{"compound": "the gas-phase dissociation SiMe3(OPh) → SiMe3 + OPh", "method": "PBE0-D3(BJ)//ωB97X-D3(BJ)", "remark": "not checked against measurements", "energy required to break the bond at T = 0 K [eV]": 4.10}
{"compound": "the gas-phase dissociation GaHI → GaH + I", "method": "r²SCAN-D4//ωB97X-D3(BJ)", "remark": "not checked against measurements", "energy required to break the bond at T = 0 K [eV]": 1.99}
{"compound": "Cl atom loss from gaseous InCl2(OCH2CF3) to form InCl(OCH2CF3)", "method": "PBE0-D3(BJ)//ωB97X-D3(BJ)", "remark": "not checked against measurements", "energy required to break the bond at T = 0 K [eV]": 3.66}
{"compound": "the gas-phase dissociation GaMe2(NCO) → GaMe2 + NCO", "method": "PBE0-D3(BJ)//ωB97X-D3(BJ)", "remark": "not checked against measurements", "energy required to break the bond at T = 0 K [eV]": 4.62}
{"compound": "gas-phase dissociation InMe(SiMe3) → InMe + SiMe3", "method": "CCSD(T)//ωB97X-D3(BJ)", "remark": "not checked against measurements", "energy required to break the bond at T = 0 K [eV]": 1.04}
{"compound": "gas-phase dissociation BMe2Cl → BMe2 + Cl", "method": "PBE0-D3(BJ)//ωB97X-D3(BJ)", "remark": "not checked against measurements", "energy required to break the bond at T = 0 K [eV]": 5.28}
{"compound": "the gas-phase dissociation IrCp(CO)(NH3) → IrCp(NH3) + CO", "method": "r²SCAN-D4//ωB97X-D3(BJ)", "remark": "not checked against measurements", "energy required to break the bond at T = 0 K [eV]": 3.14}
{"compound": "the gas-phase dissociation GaCp → Ga + Cp", "method": "r²SCAN-D4//ωB97X-D3(BJ)", "remark": "not checked against measurements", "energy required to break the bond at T = 0 K [eV]": 3.58}
{"compound": "gas-phase dissociation GaMe(OSiMe3) → Ga(OSiMe3) + CH3", "method": "B2GP-PLYP-D3(BJ)//ωB97X-D3(BJ)", "remark": "not checked against measurements", "energy required to break the bond at T = 0 K [eV]": 0.76}
{"compound": "gas-phase dissociation ZrCl3(NHMe) → ZrCl2(NHMe) + Cl", "method": "CCSD(T)//ωB97X-D3(BJ)", "remark": "not checked against measurements", "energy required to break the bond at T = 0 K [eV]": 4.99}
{"compound": "gas-phase dissociation SeMe(vinyl) → SeMe + C2H3", "method": "CCSD(T)//ωB97X-D3(BJ)", "remark": "not checked against measurements", "energy required to break the bond at T = 0 K [eV]": 3.11}
{"compound": "gas-phase dissociation hmds → (CH3)3SiN + SiMe3", "system": "parent molecule: bis(trimethylsilyl)aminyl radical", "method": "PBE0-D3(BJ)//ωB97X-D3(BJ)", "remark": "not checked against measurements", "energy required to break the bond at T = 0 K [eV]": 4.26}